| Compound | System | Method | Bond angle Si-P-Si [degrees] |
|---|---|---|---|
| α-quartz silicon dioxide | phosphorus dopant on an oxygen site (PO), charge -1, C1 symmetry, atom: the defect's P, with 2 Si as neighbours | DFT-r2SCAN | 106 |